Calculated properties

zinc oxide ZnO, substitutional gold on the zinc site, charge +2, spin 1/2, about Cs symmetry, nucleus: Zn with 4 O at 1.94 to 2.01 Å, 2.01 Å from the atom with the most spin, mean of 2 alike by DD-PBE0 on HSE06 geometries => ⁶⁷Zn electric quadrupole coupling e²qQ/h 16.3 MHz, local spin population from Voronoi analysis 0.009 electrons
monoclinic indium gallium zinc oxide InGaZnO4 (P2/m, monoclinic), antisite zinc on the indium sublattice, Ga and Zn ordered in rows, charge 0, spin 1/2, on the In site with 6 O at a mean 2.19 Å, about C2h symmetry, nucleus: Zn with 6 O at 2.04 to 2.29 Å, part of the defect, 2.04 Å from the atom with the most spin by r2SCAN on HSE06 geometries => ⁶⁷Zn electric quadrupole coupling e²qQ/h 7.04 MHz, local spin population from Voronoi analysis 0.096 electrons